Calculated properties

Formula, Symmetry, System, Theory, Remark, Result
cubic ordered In0.25Al0.75P, #215, "Ni substituting for Al, an ordered alloy", r2SCAN meta-GGA, this charge state isn't settled, QTAIM charge of the Ni atom with the defect in the +1 charge state 0.30 e
nickel substituted on the Pt sublattice and paired with a neighbouring Se vacancy in free-standing 1T-PtSe2 monolayer, -, -, HSE06 hybrid DFT, "such sites, shapes and spins missed their lab check", "Bader partial charge on the Ni atom, cell charge -1 0.60 e; nearest-neighbor Ni–Se distance in charge state -2 2.48 Å; Bader partial charge on the Ni atom, cell charge -2 0.73 e"